DFT results

At the HSE06 level, the (1 0 0) La3Ir surface (space group Pnma, No. 62) (film 11.0 angstroms in thickness) (remark: doubtful: it includes the strain energy of another functional's geometry) shows a γ_surf of 0.94 J m-2.
At the v2-sregTM level, TiNb3C2P2 (space group P3m1, No. 156) shows an average DOS within approximately ±0.2 eV of the Fermi level of 0.275 states/eV per atom.
At the r2SCAN level, the (11-20) KCuCl2 surface (space group R-3m, No. 166) (film 9.7 angstroms in thickness) shows a γ_surf of 0.12 J m-2.
According to r2SCAN, Ga replacing Si (GaSi) (5-fold site) in Sr2Pt4NiSi3 (space group P-4m2, No. 115) (1 in every 12 substituted) has an average DOS within approximately ±0.4 eV of the Fermi level of 0.640 states/eV per atom.
At the HSEsol level, the (1 0 0) Pt2Cu5Ge surface (space group Pbam, No. 55) (film 7.9 angstroms in thickness) shows an electron work function of 4.61 eV.
According to optPBE-vdW, the (1 0 0) Rh2AgGa2 surface (space group P4/mbm, No. 127) (film 14.2 angstroms in thickness) has an average DOS within approximately ±0.2 eV of the Fermi level of 0.424 states/eV per atom.
According to HSE06+D3(BJ), an isolated sheet of MgSn7O8 (space group Amm2, No. 38) (1-layer) (remark: doubtful: it includes the strain energy of another functional's geometry) has an enthalpy of formation of -1.29 eV per atom.
According to HSE06, CaSb7Te6 (space group Pm, No. 6) (dopants close together) (remark: doubtful: it includes the strain energy of another functional's geometry) has a binding energy E_b of the defect pair (negative for attraction) of 0.320 eV.
According to PBEsol, ordered Ba0.75Ca0.25O (space group Pm-3m, No. 221) (remark: doubtful: two programs disagree under PBEsol) has an electron effective mass m* of 0.52 m₀.
According to r2SCAN, In4AlGaF12 (space group C2/m, No. 12) has a cell volume per atom of 14.1 A^3/atom.
At the HSE06 level, Ni replacing Ir (NiIr) (site 2 of 2) in SrIr2P2 (space group P3_2, No. 145) (1 in every 18 substituted) shows a theoretical largest E_g near the Fermi energy of 0.254 eV and a theoretical energy gap between occupied and unoccupied states of 0.000 eV.
At the mBEEF level, Ge substituting for As in BaPt2As2 (space group I4/mmm) (1 in 10) (remark: doubtful: it includes the strain energy of another functional's geometry) shows a substitution energy E_sub of 0.17 eV.
According to HSE06, perovskite YScO3 has a theoretical E_gap of 6.37 eV. In the lab, YScO3 (phase not stated) shows a band gap of 5.8 eV (film, co-sputtered on Ge).
At the PBEsol level, the (11-20) surface of BaSrZn2SiSn (space group P3m1) (8.9 Å film) shows a γ_surf of 0.82 J m-2.
According to LDA, AuAgIn (space group P3m1, No. 156) (remark: doubtful) has an average DOS within approximately ±0.4 eV of the Fermi level of 0.286 states/eV per atom.
According to PBEsol, GaAlSbP (space group Pm, No. 6) has a directional harmonic mean hole mass ⟨1/m_h*⟩⁻¹ of 0.137 m₀ and an excess enthalpy over a mechanical mixture of R3m GaAlSb2 and R3m GaAlP2 of 71.11 meV/atom.
At the PBEsol level, the (10-10) UPtSn surface (space group P-62m, No. 189) (film 6.3 angstroms in thickness) shows an electron work function of 3.42 eV.
At the WC level, an isolated sheet of AgP2VS6 (remark: not the ground state) shows an average DOS within approximately ±0.4 eV of the Fermi level of 0.296 states/eV per atom, a spin polarization near the Fermi level of 21.87 % and a largest local magnetic moment (spin contribution) of 1.228 μ_B.
At the BEEF-vdW level, the (110) surface of MgCoZn12 (space group C2/m) (11.7 Å film) shows an average DOS within approximately ±0.2 eV of the Fermi level of 0.328 states/eV per atom.
At the HSE06 level, neutral antisite Se on the S sublattice (SeS) (site 4 of 4) in ordered CdS0.5Se0.5 (space group R3m, No. 160) (48-atom supercell, elemental reference states) (remark: doubtful: it includes the strain energy of another functional's geometry) shows a ΔE_f of -0.02 eV.
According to PBEsol+SOC, the (1 0 0) Sr2Ag2NiO2Se2 surface (space group I4/mmm, No. 139) (film 4.0 angstroms in thickness) (remark: doubtful: it includes the strain energy of another functional's geometry) has a γ_surf of 0.81 J m-2.
At the PBEsol level, Ti3MoNi2 (space group P4/mmm) (remark: without LO-TO splitting) shows a highest-frequency Γ mode without LO–TO splitting of 293 cm⁻¹.
At the PBEsol level, As substituting for Sn in Fe2TlSnO6 (space group R3) (1 in 4) (remark: doubtful) shows a substitution energy E_sub of 1.68 eV.
At the HSE06 level, the (110) surface of CaZnAs (space group C2/m) (11.6 Å film) shows a theoretical E_gap of 0.53 eV.
According to r2SCAN+rVV10, Ba2VO4 (space group I4/mmm, No. 139) has a magnetization M of 0.14 μ_B/atom.
According to LDA, TiSe2 (space group R-3m, No. 166) has an average DOS within approximately ±0.2 eV of the Fermi level of 0.311 states/eV per atom and an average Fermi velocity of 3.692 10⁵ m/s.
At the PBEsol+DMFT level, vanadium replacing Nb in Z-phase NbCrN (doped with 25% vanadium) shows a maximum dynamically screened moment of a d shell in the paramagnetic state of 0.436 μ_B and a largest instantaneous d-shell magnetic moment of 1.934 μ_B.
At the SevenNet-0 (machine-learned potential) level, neutral O in an interstitial position (O_i) in Cs2LiRhCl6 (space group P-3m1, No. 164) (30-atom supercell, elemental reference states) shows a ΔE_f of 0.85 eV.
According to AM05, TlNiGaF6 (space group P312, No. 149) has a theoretical energy gap between occupied and unoccupied states of 1.236 eV.
According to LDA, the (11-20) Ti4NiGaN2 surface (space group P-6m2, No. 187) (film 4.4 angstroms in thickness) has an average DOS within approximately ±0.2 eV of the Fermi level of 0.629 states/eV per atom.
According to SevenNet-l3i5 (machine-learned potential), BaSr2Fe2PbO9 (space group P-3m1, No. 164) has a maximum zone-centre vibrational frequency of the computational cell of 570.3 cm⁻¹.
According to r2SCAN, a neutral vacancy on the Y sublattice (VY) in YZnSbO (space group P4/nmm, No. 129) (32-site supercell) has a theoretical largest E_g near the Fermi energy of 0.581 eV and a theoretical energy gap between occupied and unoccupied states of 0.000 eV.